Calculated properties

[Boltzmann equation in the hybrid HSE06] ordered CdTe0.875S0.125 in F-43m, temperature: 300: mean lattice thermal conductivity at 300 K by the Boltzmann equation in HSE06 = 4.48 W/(m K), lattice thermal conductivity in its worst direction at 300 K by the Boltzmann equation in HSE06 = 4.48 W/(m K), ratio of the best direction's lattice thermal conductivity to the worst's at 300 K by the Boltzmann equation in HSE06 = 1.00, mean width of the phonons, as a share of their frequency, at 300 K by the Boltzmann equation in HSE06 = 2.10 %